First-principles data

CdPbTe2 in R-3m by LDA => ΔE<sub>f</sub> -0.29 eV per atom
SnIn<sub>3</sub>Au<sub>2</sub> in R3m, No. 160 by HSE06 (remark: doubtful: it includes the strain energy of another functional's geometry) => ΔE<sub>f</sub> -0.23 eV per atom
RhNbGe in F-43m, No. 216 by MS2 (remark: doubtful: it includes the strain energy of another functional's geometry) => ΔE<sub>f</sub> -0.61 eV per atom
Ir<sub>3</sub>Ru in Cmmm, No. 65 by RPA@r2SCAN => ΔE<sub>f</sub> -0.04 eV per atom
ordered Hg<sub>0.25</sub>Mg<sub>0.75</sub>Se<sub>0.75</sub>Te<sub>0.25</sub> in P3m1, No. 156 by AM05 (remark: doubtful: it includes the strain energy of another functional's geometry) => ΔE<sub>f</sub> -0.89 eV per atom
CaBa<sub>2</sub>B<sub>2</sub>Se<sub>4</sub>O<sub>2</sub> in P-1, No. 2 by PBEsol => ΔE<sub>f</sub> -1.78 eV per atom
Ba2NiAgN in P4/mmm by PBEsol => ΔE<sub>f</sub> -0.41 eV per atom
Al<sub>2</sub>RuTi<sub>3</sub>N<sub>2</sub> in P3m1, No. 156 by LDA (remark: doubtful: it includes the strain energy of another functional's geometry) => ΔE<sub>f</sub> -1.05 eV per atom
ordered Zr<sub>0.5</sub>Ti<sub>0.5</sub>N in P-6, No. 174 by SCAN+rVV10 (remark: doubtful: it includes the strain energy of another functional's geometry) => ΔE<sub>f</sub> -1.65 eV per atom
WIrO<sub>5</sub> in I4mm, No. 107 by LDA (remark: doubtful) => ΔE<sub>f</sub> -1.48 eV per atom
TlCdAsSe in R3m, No. 160 by RPA@r2SCAN => ΔE<sub>f</sub> -0.25 eV per atom
GaAgSe<sub>2</sub> in Pmn2<sub>1</sub>, No. 31 by PBEsol => ΔE<sub>f</sub> -0.34 eV per atom; vs experiment: GaAgSe2 (I-42d): formation enthalpy -239.4 kJ/mol, or -0.6203 eV/atom (298 K, EMF)
Ga<sub>5</sub>P<sub>3</sub>Se<sub>3</sub> in Pmm2, No. 25 by PET-OMAD-S (machine-learned potential) => ΔE<sub>f</sub> -0.47 eV per atom
Ti2CrMn2Fe in C2/m by PBEsol => ΔE<sub>f</sub> -0.28 eV per atom
TiAg<sub>2</sub>Li<sub>2</sub>Se<sub>4</sub> in C222, No. 21 by LDA (remark: doubtful: it includes the strain energy of another functional's geometry) => ΔE<sub>f</sub> -0.66 eV per atom
ZnRbCsTe in F-43m, No. 216 by PET-OMat-S (machine-learned potential) => ΔE<sub>f</sub> -0.55 eV per atom
half-Heusler SnCuMg by BEEF-vdW (remark: doubtful: it includes the strain energy of another functional's geometry) => ΔE<sub>f</sub> -0.13 eV per atom
VInCaF<sub>6</sub> in P312, No. 149 by WC (remark: doubtful: it includes the strain energy of another functional's geometry) => ΔE<sub>f</sub> -2.85 eV per atom
ScLuSi in I4/mmm, No. 139 by HSE06 (remark: doubtful: it includes the strain energy of another functional's geometry) => ΔE<sub>f</sub> -0.70 eV per atom
Li2CdZnSb2 in R3m by r2SCAN => ΔE<sub>f</sub> -0.46 eV per atom
Al<sub>3</sub>GaIn<sub>3</sub>As<sub>7</sub> in R3m, No. 160 by PBEsol => ΔE<sub>f</sub> -0.29 eV per atom
HfY<sub>2</sub>P<sub>3</sub> in I4/mmm, No. 139 by revTPSS => ΔE<sub>f</sub> -1.56 eV per atom
Mg2PN3 in Cmc21 by vdW-DF3-opt2 => ΔE<sub>f</sub> -1.10 eV per atom
ordered LiMg<sub>0.5</sub>Cd<sub>0.5</sub>As in P-4m2, No. 115 by PET-MAD-S 1.6+D3(BJ) (machine-learned potential) => ΔE<sub>f</sub> -0.77 eV per atom